Simulation summary

BiGa3N4 (space group Pm), on the lattice of InGa3N4 by PBE → mean distance to the nearest neighbour 1.953 Å, mean distance from the Bi site to its 4 nearest neighbours 2.294 Å
h-BN, (0001) biaxial strain, ε∥ = +3%, ε⊥ = 0 by non-SCC DFTB+LJ (tight binding) → mean electron effective mass 0.63 m_e
O6PbSrZr2 (space group I-42m, tetragonal), lattice fixed to that of SrPbTi2O6 by PBEsol → mean distance to the nearest neighbour 2.077 Å, mean distance from the Zr site to its 6 nearest neighbours 1.998 Å
AlNi3 (space group Fm-3m, cubic), 12 GPa by LAK → density of states within about 0.2 eV of the Fermi level 0.669 states/eV per atom, mean Fermi velocity 3.166 10⁵ m/s